{"compound": "Hf0.5Zr0.5O2:(Gd,Ta) in the polar Pca2₁ phase, on 3.12% and 3.12% of cation sites respectively", "system": "no applied stress, Hf15Zr15GdTaO64 quasirandom supercell (one configuration), homogeneous reversal via polar-spacer layer interchange", "method": "PBEsol", "remark": "not checked against measurements; another path to the same state is lower", "polarisation switching barrier [meV per formula unit]": 89.2}
{"compound": "Mo deposition on an Mo(110) substrate by thermal ALD with sequential exposures to MoO2I2 and then Al(CH3)3", "system": "doses: 10 Pa for 2 s then 100 Pa for 10 s, with 5 s purges", "method": "a mean-field microkinetic model on r2SCAN+rVV10//rev-vdW-DF2 (worse than guessing on published processes)", "remark": "this model missed its lab check; saturation is unsure, as dense layers rebuild the surface; no growth of Mo, with solid C favoured; that may be false, as this functional puts deposition too far uphill", "net Mo GPC at 200 °C [atoms/nm²]": 0.00, "net Mo GPC at 300 °C [atoms/nm²]": 0.00}
{"compound": "Mn at the symmetric tilt GB in hcp Ru with boundary plane (10-13) and tilt axis [1-210]", "system": "substitutional at Ru site, 1.5 solute atoms/nm²", "method": "PBEsol + Landauer transport", "remark": "the same calculation in r2SCAN missed its lab check on pure metals' clean boundaries; the functionals differ widely on the added resistance; what a magnetic solute adds depends strongly on the functional; may not be converged", "solute contribution to the specific grain boundary resistance [fΩ m²]": 0.022, "ASR (area-specific resistance) [fΩ m²]": 0.342, "average probability of electron reflection [%]": 37.5, "area-normalised Landauer conductance, G/A [×10¹⁵ S/m²]": 1.095}
{"compound": "ferroelectric orthorhombic HfO2", "system": "Ru substituting for Hf, chemical potentials referenced to the elemental phases", "method": "rev-vdW-DF2 with HSE06 band edges", "remark": "not checked against measurements", "formation energy with the Fermi level at midgap [eV]": 9.07, "lowest-formation-energy charge state at midgap [e]": -1}
{"compound": "TiSi2", "space_group": "Fddd", "system": "Ti interstitial, cell axes in order of increasing length a, b, c", "method": "PBEsol + dilute-defect thermodynamics", "remark": "not checked against measurements; a host atom left its site as it relaxed", "low-T effective defect formation energy, E_f^eff, for the on-stoichiometry crystal [eV]": 4.08}
{"compound": "amorphous InGaZnO4 (quenching rate = 270 K/ps) with one O atom replaced by Cl", "system": "site average, EF at the conduction-band edge, referenced to ½Cl2 and ½O2", "method": "DD-PBE0", "remark": "a learned potential made the glass; not checked against measurements", "formation energy of the defect in the +1 charge state [eV]": 2.51}
{"compound": "beta-Si3N4", "space_group": "P63/m", "system": "Pt substituting for Si, charge +1, spin 1/2, about Cs symmetry, nucleus: N with 3 Si at 1.71 to 1.73 Å, 4.39 Å from the atom with the most spin", "method": "PBEsol on HSE06 geometries", "a_iso(¹⁴N) [MHz]": 3.46, "¹⁴N anisotropic hyperfine constant b (A∥ = a + 2b) [MHz]": 1.55, "¹⁴N NQCC [MHz]": -1.88, "net spin within the atom's Voronoi cell [electrons]": 0.029}
{"compound": "dissociation of adsorbed cyclo[CH(SiI2)CHCHCHCH] into adsorbed Cp and SiI2 on Si-terminated IrSi(011) (lattice parameters b < a < c)", "method": "harmonic transition-state theory on RPBE//rev-vdW-DF2", "log10 of the forward rate constant in s⁻¹ at 200 °C": 7.7, "log10 of the forward rate constant in s⁻¹ at 300 °C": 8.7, "log10 of the forward rate constant in s⁻¹ at 400 °C": 9.4, "log10 of the reverse reaction rate per site in s⁻¹ at unit coverages and 300 °C": 6.2}
{"compound": "amorphous Al2O3 with 7.2 OH per nm²", "system": "reaction [C6H6N]* + W(CO)6 → [C6H6N]W(CO)5* + CO at a full inhibitor layer of aniline (bound by aniline + OH* → C6H6N* + H2O; 4.5 per nm²), 1.11 nm² cell, gas at 10 Pa", "method": "transition-state theory on optB88-vdW//r2SCAN+rVV10", "remark": "not checked against measurements; a structure isn't fully relaxed; from a constrained structure, not a true saddle; one patch of a glass that a learned potential made; the slab has a lower form; with estimated vibrations", "Arrhenius activation energy at 250 °C, relative to the adsorbed state [eV]": 4.94, "log k (base 10, k in s⁻¹) for the surface reaction from the adsorbed state at 250 °C": -35.5, "base-10 logarithm of the reactive sticking coefficient, 250 °C": -48.5}
{"compound": "gas-phase reaction Ru(iPr-amd)3 + H2O → Ru(OH)(iPr-amd)2 + HiPr-amd", "system": "iPr-amd: N,N'-diisopropylacetamidinato", "method": "PBE0-D3(BJ)", "remark": "not checked against measurements; the saddle lies below the separated products; the barrier from the reactants' complex may be much higher", "one-step enthalpic barrier at 298 K, measured from the isolated reactants [kJ mol⁻¹]": 59.9, "entropy change from separated reactants to the transition state of one step (298 K, 1 bar) [J/(mol K)]": -174}
{"compound": "Ir_6 cluster on the clean wurtzite ZnO(10-10) surface", "system": "lowest-energy structure found, unreacted with the surface", "method": "r2SCAN+rVV10", "remark": "this method missed its lab check; a larger cell may hold a lower, longer shape; rests on an intact structure that is metastable against reacting with the surface; the flat form isn't level", "energy released per atom when isolated adatoms aggregate into the cluster (positive if exothermic) [eV]": 2.36, "binding energy of one atom to the rest of the adsorbed cluster, relative to an isolated adatom (positive if bound) [eV]": 2.94, "excess energy per atom relative to the bulk metal [eV]": 2.46, "Eb = (E_slab + n E_atom − E_cluster/slab)/n [eV]": 5.12, "splitting energy into 4-atom + 2-atom adsorbed clusters [eV]": 3.28, "splitting energy into 3-atom + 3-atom adsorbed clusters [eV]": 3.09}
{"compound": "3C-SiC", "system": "W substituting for C, charge state +4, W relaxed off-center, resembling an interstitial–vacancy pair", "method": "PBEsol (partly with r2SCAN force constants) + T-matrix", "remark": "not checked against measurements; the defect's scattering is probably a little low; a weak resonance can come from the cell's size", "phonon frequency at the scattering resonance [THz]": 2.6}
{"compound": "amorphous Al2O3 on amorphous SiO2", "system": "Al atom (bonded to 5 O at 1.79 to 1.99 Å; 5.6 Å into the amorphous Al2O3 from the interface) in a stack", "method": "HSE06", "remark": "one small model of the interface", "IAO atomic charge of aluminum in the electronic ground state [e]": 1.32}
{"compound": "wurtzite-type AlN with yttrium substituted on 41.7% of the cation sites", "system": "fully relaxed, single Al28Y20N48 SQS, single domain", "method": "r2SCAN", "remark": "not checked against measurements", "piezoelectric coefficient e33 [C/m2]": 2.24, "piezoelectric coefficient e31 [C/m2]": -0.75, "piezoelectric coefficient e15 [C/m2]": -0.39, "effective piezoelectric stress coefficient e31,f of a clamped film [C/m2]": -2.13}
{"compound": "bond scission of adsorbed CHC(O)CF2O that gives CHC(O)CFO* and F* on copper (111)", "method": "harmonic transition-state theory on optB88-vdW//rev-vdW-DF2", "remark": "the same calculation in rev-vdW-DF2 missed its lab check on barriers", "log10 of the forward rate constant in s⁻¹ at 200 °C": 11.6, "log10 of the forward rate constant in s⁻¹ at 300 °C": 11.8, "log10 of the forward rate constant in s⁻¹ at 400 °C": 11.9, "log10 of the reverse reaction rate per site in s⁻¹ at unit coverages and 300 °C": 5.4}
{"compound": "Ga2O3 (bulk)", "space_group": "C2/m", "system": "etch reaction 1/2 Ga2O3(s) + 3 Hacnac(g) → Ga(acnac)3(g) + 1.5 H2O(g) (acnac = 4-iminopent-2-en-2-olate)", "method": "RPBE//r2SCAN+rVV10", "remark": "only r2SCAN+rVV10 has a lab check's verdict", "energy of the overall reaction per atom removed [eV]": 0.38}
{"compound": "free-standing (110) slab of tetragonal (P42/nmc) ZrO2 with 6 cation layers", "system": "indexing cell 3.6 Å × 3.6 Å × 5.2 Å, O-to-NH substitution density of 1 per 26 Å² per side", "method": "r2SCAN+rVV10", "remark": "not checked against measurements; it may have no barrier to the lower form; only metastable", "cation layer 1 effective coordination number (layers numbered from the surface, mean of top and bottom)": 5.1, "cation layer 2 effective coordination number (layers numbered from the surface, mean of top and bottom)": 6.5, "cation layer 3 effective coordination number (layers numbered from the surface, mean of top and bottom)": 6.5}
{"compound": "amorphous SiO2 with an OH coverage of 4.1 nm⁻²", "system": "etch step (*O)3Si(OH) + HF(g) → (*O)3SiF + H2O(g) (HF replacing OH), reactant-state bonds at one Si centre: r(Si–O) = 1.59/1.61/1.64/1.65 Å, cell area = 1.45 nm²", "method": "transition-state theory on ωB97M-V//r2SCAN+rVV10", "remark": "r2SCAN+rVV10 missed its lab check on barriers; a lower path may exist; one patch of a glass that a learned potential made; one site of one small amorphous model; the surface is metastable, as it has a lower form", "log10 of the rate per empty site in s⁻¹ for gas-phase reactant at 1 Torr crossing the barrier at 25 °C": -12.6, "log10 of the rate per empty site in s⁻¹ for gas-phase reactant at 1 Torr crossing the barrier at 250 °C": -6.2, "log10 of the rate per empty site in s⁻¹ for gas-phase reactant at 1 Torr crossing the barrier at 600 °C": -2.8, "log10 of the first-order rate constant in s⁻¹ for reaction of the adsorbed reactant at 25 °C": -12.1, "log10 of the first-order rate constant in s⁻¹ for reaction of the adsorbed reactant at 250 °C": -1.4, "log10 of the first-order rate constant in s⁻¹ for reaction of the adsorbed reactant at 600 °C": 4.3}
{"compound": "*Ti(CH3)2 + *H → *Ti(CH3) + *CH4 on the mixed N/Ti-terminated TiN(100) surface", "method": "rev-vdW-DF2", "remark": "this method missed its lab check; a lower minimum lies just before the saddle; only an estimate, as no saddle converged", "activation energy relative to the separately adsorbed reactants [eV]": 0.46}
{"compound": "dissociation of CF3SF5⁻ into SF4CF3⁻ and F in the gas phase", "system": "parent molecule: trifluoromethylsulfur pentafluoride", "method": "ωB97M-V//ωB97X-D3(BJ)", "remark": "not checked against measurements", "energy of dissociation at 0 K [eV]": 1.54}
{"compound": "ligand exchange reaction [Hf(OH)6]²⁻ + Cl⁻ + H⁺ → [HfCl(OH)5]²⁻ + H2O in water", "method": "DLPNO-CCSD(T)/CBS//B3LYP-D4 plus ωB97M-V/SMD solvation with no outer waters and a literature proton hydration energy", "remark": "not checked against measurements, and ωB97M-V/SMD's mean absolute error on binding constants is 8.1 log units", "base-10 logarithm of the equilibrium constant at 25 °C": 16.2}
{"compound": "VOCl3 + Zn(C2H5)2 → VO(C2H5)Cl2 + Zn(C2H5)Cl (gas-phase ligand exchange)", "method": "ωB97X-D3(BJ)", "r(V–Cl) of the reacting bond in the first reactant [angstrom]": 2.12, "Mayer bond order of the first reactant's reacting vanadium–chlorine bond": 1.12, "Hirshfeld partial charge on the V atom of the first reactant [e]": 0.45, "separation between the Zn and C atoms of the second reactant's reacting bond [angstrom]": 1.96, "MBO of the reacting Zn–C bond in reactant 2": 0.97, "Hirshfeld partial charge on the Zn atom of the second reactant [e]": 0.48}
{"compound": "the aqueous half-reaction [MoOF(OH)3]⁻ + H2O + e⁻ ⇌ [MoF(OH)5]²⁻", "method": "ωB97M-V/C-PCM//B3LYP-D4 with no outer waters and a literature proton hydration energy", "remark": "the same calculation in ωB97M-V/SMD missed its lab check", "standard electrode potential relative to the standard hydrogen electrode (SHE) [V]": -1.53}
{"compound": "P21/c HfO2 with 6.25% of the cations replaced by In, charge-balanced by O vacancies at 1.56% site concentration", "system": "in-plane cell vectors of the polar phase's (001) plane scaled by +2% biaxial strain, own orientation of lowest energy, one special quasi-random Hf30In2O63 cell", "method": "r2SCAN", "remark": "not checked against measurements", "one third of the trace of the static dielectric tensor at fixed strain": 17.4, "strain-clamped static permittivity along the film normal, with both the long axis and the twofold axis in the plane of the film": 19.6, "direction-averaged optical permittivity": 4.50, "lowest principal low-frequency permittivity at constant strain, electronic plus ionic": 14.6, "ε2^S (static, ε1^S ≤ ε2^S ≤ ε3^S, principal values)": 17.9, "largest eigenvalue of the static dielectric tensor at fixed strain": 19.7}